Crystal & Space group & lab value & Functional & Result \\
\hline
Hf$_{6}$Rh$_{7}$Al$_{16}$ & Fm$\bar{3}$m & - & r2SCAN & density 8.10 g/cm³; energy above competing phases -30 meV/atom; cohesive energy 5.47 eV/atom; states at Fermi level 0.55 per eV per atom \\
MnAl2O4 spinel & Fd-3m & density 4.04 g/cm³ (galaxite, natural mineral) & r²SCAN+U & density 4.15 g/cm³; energy above competing phases -35 meV/atom \\
Al$_{2}$IrO$_{6}$ & Pnnm & - & r2SCAN & density 6.36 g/cm³; cohesive energy 5.53 eV/atom \\
Sr$_{2}$AuPb$_{2}$ & C2/m & - & r2SCAN & density 8.37 g/cm³; energy above competing phases 14 meV/atom; cohesive energy 3.22 eV/atom; states at Fermi level 0.37 per eV per atom \\
HfZr3O8 & I-42m & - & r2SCAN & density 7.14 g/cm³; energy above competing phases 32 meV/atom; cohesive energy 7.57 eV/atom \\
TiVP & Pnma & - & r²SCAN+rVV10 & density 5.37 g/cm³; energy above competing phases -153 meV/atom; cohesive energy 5.67 eV/atom; states at Fermi level 0.43 per eV per atom \\
tetragonal SrC2 & I4/mmm & density 3.19 g/cm³ (pycnometry) & r2SCAN & density 3.24 g/cm³; energy above competing phases 11 meV/atom; cohesive energy 5.81 eV/atom \\
Rb$_{2}$Na(CO$_{3}$)F & C2 & - & r2SCAN & density 3.44 g/cm³; energy above competing phases 51 meV/atom; cohesive energy 4.55 eV/atom \\
LiSrCl$_{3}$ & Pnma & - & r2SCAN & density 2.94 g/cm³; cohesive energy 3.99 eV/atom \\
Sr2TeCl2 & P-3m1 & - & r2SCAN & density 3.85 g/cm³; energy above competing phases 10 meV/atom; cohesive energy 4.21 eV/atom \\
Ti$_{3}$Zn$_{3}$C & Fd$\bar{3}$m & - & r2SCAN & density 6.15 g/cm³; energy above competing phases -11 meV/atom; cohesive energy 4.25 eV/atom; states at Fermi level 0.52 per eV per atom \\
AgZn$_{2}$GaS$_{4}$ & I$\bar{4}$2m & - & r²SCAN+rVV10 & density 4.48 g/cm³; energy above competing phases 9 meV/atom; cohesive energy 3.52 eV/atom \\
CaV$_{4}$O$_{9}$ & P4/n & - & r²SCAN+U+rVV10 & density 3.84 g/cm³; energy above competing phases 17 meV/atom \\
Ca$_{2}$Ni$_{3}$O$_{8}$ & C2/m & - & r²SCAN+rVV10 & density 4.49 g/cm³; energy above competing phases -12 meV/atom; cohesive energy 4.97 eV/atom \\
hexagonal BaCoO$_{3}$ & - & density 6.1 g/cm³ (BaNiO3 type) & r2SCAN & density 6.22 g/cm³; energy above competing phases -61 meV/atom; cohesive energy 5.11 eV/atom; states at Fermi level 0.50 per eV per atom \\
naquite (FeSi) & - & density 6.2 g/cm³ (ε (cubic), 300 K) & r2SCAN & density 6.35 g/cm³; energy above competing phases -18 meV/atom; cohesive energy 4.94 eV/atom; states at Fermi level 0.33 per eV per atom \\